Simulation summary

Formula & Symmetry & Functional & Volume [Å³/atom] \\
\hline
Ag$_7$SeS$_3$ & Cm, #8 & r2SCAN meta-GGA & 20.7 \\
HfTi$_4$N$_4$ & C2/m, #12 & r²SCAN+rVV10 & 11.0 \\
NiBe$_3$ & I4/mmm, #139 & r2SCAN meta-GGA & 8.3 \\
ZnTaO4 & P-1 & r²SCAN+rVV10 & 11.8 \\
ordered HgSn$_{0.5}$Si$_{0.5}$P$_2$ & I-4, #82 & r²SCANh & 23.1 \\
Mg16Cr7N24S & Pm & r2SCAN meta-GGA & 11.6 \\
Ni$_2$Ge & P6$_3$/mmc, #194 & r2SCAN meta-GGA & 11.5 \\
KWN$_2$ & I-42d, #122 & r2SCAN meta-GGA & 18.3 \\